First-principles data

Si solute at the bcc Mo Σ13 (510)[001] STGB, interstitial solute, 1.32×10¹⁴ atoms/cm² / PBEsol + Landauer transport (remark: the same calculation in r2SCAN missed its lab check on pure metals' clean boundaries; may not be converged) / increase in resistance-area product over the clean boundary: 0.057 fΩ m² / specific resistance (resistance × area): 0.617 fΩ m² / mean electron reflection probability: 44.0 % / Landauer conductance per unit cross-sectional area: 0.7125 ×10¹⁵ S/m²
C solute at an asymmetric (8 $\bar{9}$ 1 5)/(4 $\bar{3}$ $\bar{1}$ $\bar{1}$5) boundary (θ = 86°) in HCP Ru, lowest configuration found in the search, areal density 1.93 solute atoms/nm² / r²SCAN + Landauer transport (remark: this method missed its lab check on pure metals' clean boundaries) / increase in resistance-area product over the clean boundary: 0.012 fΩ m² / specific resistance (resistance × area): 0.826 fΩ m² / mean electron reflectance with the (8 $\bar{9}$ 1 5) grain as the incident side: 54.6 % / mean electron reflectance with the (4 $\bar{3}$ $\bar{1}$ $\bar{1}$5) grain as the incident side: 60.5 % / Landauer conductance per unit cross-sectional area: 0.6963 ×10¹⁵ S/m²